Calculated properties

Calculations on triclinic K₈Cr₄UO₁₈(NO₃)₂ (#2) with r2SCAN meta-GGA yield an electronic dielectric constant of 2.76, a frequency of the lowest-lying optical mode of 47 cm⁻¹, a wavenumber of the highest vibrational mode at the Brillouin zone center with TO–LO splitting of 1425 cm⁻¹ and a 1/ε_∞ − 1/ε_0 of 0.220.
With r2SCAN+rVV10, we obtain for hexagonal K₆PdTe₂ (#189) a low-frequency dielectric constant of 9.
With r2SCAN+rVV10, calibrated, we obtain for Gd2SnO2Br4 (P-3m1) a tin-119 chemical isomer shift of 4.24 mm/s.
With r2SCAN+rVV10, we obtain for Cs2PdTeSe (Imm2) a net spin moment of 0.0 μ_B/atom.
With r2SCAN meta-GGA, we obtain for Ba2ZnO3 (Cmcm) an electronic part of the relative permittivity at the r²SCAN level of 3.98.
With GGA-PBEsol, we obtain for tetragonal ScHgH (#129) a net spin moment of 0.0 μ_B/atom.
With r2SCAN meta-GGA, we obtain for rhombohedral Cs₂Sn₂O₃ (#166) a calculated bandgap energy of 1.3 eV.
With r2SCAN meta-GGA, we obtain for orthorhombic SrAl₂Se₄ (#66) an electronic dielectric constant of 4.89, a minimum optical phonon frequency at q = 0 of 49 cm⁻¹, a wavenumber of the highest vibrational mode at the Brillouin zone center with TO–LO splitting of 436 cm⁻¹ and a 1/ε_∞ − 1/ε_0 of 0.0912.
With r2SCAN meta-GGA, we obtain for cubic ScNiP (#216) an electronic dielectric constant of 15.17.
With r2SCAN+rVV10, we obtain for tetragonal YScAu₂Sn₂ (#115) a volume per atom of 24 Å^3/atom.
Calculations on monoclinic Na₅Ir₂(HF₂)F₁₀ (#5) with GGA-PBEsol yield a volume per atom of 13 Å^3/atom.
With r2SCAN, for the best-conducting or the mean polarisation, we obtain for cubic ScMgCu₄ (#216) a lowest plasmon energy (best-conducting or mean polarization) of 12.22 eV.